Computed values

4H-SiC (P63mc), Sc on C's site, 4H polytype, hexagonal (h) C site, charge +1, Sc relaxed off the site, like an interstitial beside a vacancy, no free-carrier scattering, 1e20 defects/cm³ by r²SCAN + T-matrix and Boltzmann transport (remark: this method missed its lab check on dopants that give free carriers; the defect's scattering is probably a little low) → mode-averaged phonon-defect scattering rate at ν = 2 THz 0.46 ns⁻¹, mode-averaged phonon-defect scattering rate at ν = 3 THz 2.8 ns⁻¹, mode-averaged phonon-defect scattering rate at ν = 4 THz 12 ns⁻¹, mode-averaged phonon-defect scattering rate at ν = 6 THz 190 ns⁻¹, mode-averaged phonon-defect scattering rate at ν = 8 THz 250 ns⁻¹, mode-averaged phonon-defect scattering rate at ν = 12 THz 220 ns⁻¹
the aqueous conversion of [Ni(C2O4)2(H2O)2]²⁻ (octahedral, triplet, ligand bound by 4 carboxyl O) to [Ni(C2O4)2(H2O)]²⁻ (square pyramidal, triplet, ligand bound by 4 carboxyl O), balanced by liquid water; ligand, in any protonation state: oxalate by r²SCAN-D4/SMD//B3LYP-D4 with no outer waters (remark: not checked against measurements) → standard ΔG at 25 °C 19.8 kJ/mol
amorphous In-Ga-Zn oxide (In:Ga:Zn = 5:1:3), Ga atom (bonded to 5 O; 2.99 Å from the defect) at interstitial H (charge +1; as a hydroxyl; nearest metals Zn at 2.6 Å, In at 2.8 Å, Zn at 2.8 Å, In at 2.9 Å and Ga at 3.0 Å) by r²SCAN (remark: not checked against measurements; a learned potential made the glass; includes a lasting rearrangement of the glass; without the cell's charged background, about 0.2 eV higher per unit of positive charge; with the core hole its sign may differ) → initial-state ΔBE(Ga 1s) vs. the Ga mean in the defect-free film 0.09 eV, initial-state chemical shift of the Ga 1s XPS binding energy from the same atom's defect-free value -0.15 eV
reaction [Ru(H$_2$O)$_6$]³⁺ + C$_3$H$_3$N$_2$⁻ ⇌ [Ru(C$_3$H$_4$N$_2$)(OH)(H$_2$O)$_4$]²⁺ + H$_2$O in aqueous solution, ligand, in any protonation state: imidazole by PBE0-D3(BJ)/SMD//B3LYP-D4 with no outer waters (remark: the same calculation in ωB97M-V/SMD missed its lab check; the method's mean absolute error on like measurements is 8.8 log units) → log K for binding at 25 °C 37.5
wurtzite zinc(II) oxide (P6$_3$mc, no. 186) by r²SCAN+rVV10//rev-vdW-DF2 (remark: not checked against measurements; has imaginary modes) → formation energy -1.67 eV/atom; vs measured: formation enthalpy = -348.3 kJ/mol (zincite, 298 K)
In-Ga-Zn oxide (amorphous, 2:2:1 metal atomic ratio), O atom (bonded to 5 In at 2.18 to 2.44 Å), defect-free, melt-quenched sample 2 by r²SCAN (remark: such values missed their lab check; a learned potential made the glass) → ¹⁷O NMR quadrupolar coupling parameter C_Q 2.24 MHz, electric field gradient asymmetry parameter 0.47
gas-phase reaction NbOF3 → NbOF2 + F by a collision-limit estimate on CCSD(T)//PBE0-D3(BJ) (remark: not checked against measurements) → log10 of the upper-bound first-order rate constant (s⁻¹) in the high-pressure limit at 200 °C -48.0, log10 of the upper-bound first-order rate constant (s⁻¹) in the high-pressure limit at 300 °C -36.5, log10 of the upper-bound first-order rate constant (s⁻¹) in the high-pressure limit at 400 °C -28.5
[ScF$_6$]3− in water, octahedral, spin multiplicity 1 by ωB97M-V/SMD//B3LYP-D4 with no outer waters → IAO charge on Sc 1.38 e, mean IAO partial charge on the F ligands -0.73 e